First-principles data

Compound  System  Theory  Remark  QCC C_Q for Zn-67 [MHz]  EFG asymmetry parameter η
amorphous InGaZnO4 quenched at 3 K/ps  Zn atom (bonded to 4 O; 2.42 Å from the defect) (the lower in coupling of 2 such) at interstitial H (charge +1; as a hydroxyl; nearest metals In at 2.3 Å, Zn at 2.4 Å, Zn at 2.4 Å, Ga at 2.7 Å and In at 2.8 Å)  DFT (r2SCAN)  such values missed their lab check; a learned potential made the glass; includes a lasting rearrangement of the glass; the sign means little, as η is near 1  -22.3  0.99